Formula & System & Method & Remark & Mo 3d5/2 core-level binding energy relative to E$_F$ (calibrated against one experimental peak) [eV] & Mo 3d5/2 binding energy shift relative to the substrate peak [eV] & Initial-state component of the Mo 3d5/2 binding energy shift with respect to the substrate line [eV] & Final-state term of ΔE$_B$(Mo 3d5/2) relative to the substrate peak [eV] \\
\hline
clean Mo(110) & surface Mo atom (bonded to 10 Mo, and to C and Al of the adsorbate; 0.2 Å above the adsorbate-free surface's top heavy atom) beside the adsorbed product of the step AlMe3 → AlMe2* + Me*, adsorbed at a surface density of 0.89 × 10¹⁴ per cm² & r2SCAN ΔSCF on r2SCAN+rVV10 geometries & its lab check passed, but had no case like this; the product may have lower forms & 227.95 & 0.05 & 0.19 & -0.14 \\